r²SCAN+rVV10 gives Cs2RbScBr6 in Fm-3m a crystallographic density Dx of 3.73 g/cm³, a ΔE vs. competing phases of 36 meV atom⁻¹ and an atomization energy per atom of 3.57 eV atom⁻¹.

r2SCAN meta-GGA gives orthorhombic LuW2B4 in Immm a crystallographic density Dx of 13.38 g/cm³, a ΔE vs. competing phases of -3 meV atom⁻¹, an atomization energy per atom of 6.99 eV atom⁻¹ and a density of states at the Fermi level of 0.16 per eV per atom.

r2SCAN meta-GGA predicts that hexagonal MgNiP in P-6m2 has a crystallographic density Dx of 4.26 g/cm³, an atomization energy per atom of 3.87 eV atom⁻¹ and a density of states at the Fermi level of 0.37 per eV per atom.

DFT (PBE) gives rhombohedral LiCrSe2 in R-3m a crystallographic density Dx of 4.85 g/cm³, a ΔE vs. competing phases of 23 meV atom⁻¹ and an atomization energy per atom of 3.57 eV atom⁻¹.